DFT results

When the Sn–Sn complex (Sn_{Zn}–Sn_{Zn}) in ZnO (charge +2, atom: Sn with 4 O at 2.02 to 2.15 Å, part of the defect) is calculated with r2SCAN ΔSCF (remark: such values missed their lab check, which had only other elements), the initial-state Sn 3d binding-energy shift with respect to the Sn_Zn defect with charge +2 is -0.45 eV.